tetragonal Ca-La-Zn compound CaLaZn (space group I4mm)
functional: WC
D(E) averaged from about 0.2 eV below to about 0.2 eV above E_F: 0.808 states/eV per atom
Fermi velocity averaged over the Fermi surface: 2.946 10⁵ m/s

C11b Zr2Pd
functional: GGA-PBEsol
remark: doubtful: the cell isn't fully relaxed
D(E) averaged from about 0.2 eV below to about 0.2 eV above E_F: 1.633 states/eV per atom
Fermi velocity averaged over the Fermi surface: 2.363 10⁵ m/s

MnPtCu2 (space group P4/mmm), at 10 GPa
functional: mTASK
D(E) averaged from about 0.2 eV below to about 0.2 eV above E_F: 0.175 states/eV per atom
Fermi velocity averaged over the Fermi surface: 8.833 10⁵ m/s
spin polarisation of the electronic states near the Fermi level: -6.13 %
maximum site-projected spin moment: 4.272 μB

tetragonal La2Dy2Ge2O (space group I4/mmm)
functional: HSE06
D(E) averaged from about 0.2 eV below to about 0.2 eV above E_F: 0.421 states/eV per atom
spin polarisation of the electronic states near the Fermi level: -21.91 %
maximum site-projected spin moment: 4.947 μB

Ti2CoCu (space group P4/mmm), on the lattice of Ti2CoAu
functional: v2-sregTM
D(E) averaged from about 0.2 eV below to about 0.2 eV above E_F: 1.281 states/eV per atom
Fermi velocity averaged over the Fermi surface: 2.255 10⁵ m/s
spin polarisation of the electronic states near the Fermi level: 23.10 %
maximum site-projected spin moment: 1.200 μB

tetragonal V-Cu-In compound VCuIn2 (space group P4/mmm)
functional: LDA (VWN)
D(E) averaged from about 0.2 eV below to about 0.2 eV above E_F: 0.611 states/eV per atom
Fermi velocity averaged over the Fermi surface: 2.782 10⁵ m/s

TiMoS4 (space group P-6m2), +1% biaxial strain in the (0001) plane
functional: rev-vdW-DF2
D(E) averaged from about 0.2 eV below to about 0.2 eV above E_F: 0.317 states/eV per atom
strain energy E_s: 2.407 meV/atom
average in-plane stress (tensile positive): 2.288 GPa

orthorhombic CaRhSe3 (calcium rhodium selenide) (space group Cmcm), under biaxial strain of +2% in the (001) plane
functional: GGA-PBEsol
D(E) averaged from about 0.2 eV below to about 0.2 eV above E_F: 0.528 states/eV per atom
strain energy E_s: 6.084 meV/atom
average in-plane stress (tensile positive): 2.330 GPa